| Compound | Symmetry | Case | Functional | Result |
|---|---|---|---|---|
| ZrTiMoIr | F-43m | neutral Ti-on-Ir antisite, 32-atom cell | r2SCAN | density of states within about 0.4 eV of the Fermi energy 0.642 states/eV per atom |
| (110)-oriented Y3PdAg2 surface | P4/mmm | film 10.0 angstroms in thickness | optB88-vdW | E_vac − E_F 3.51 eV |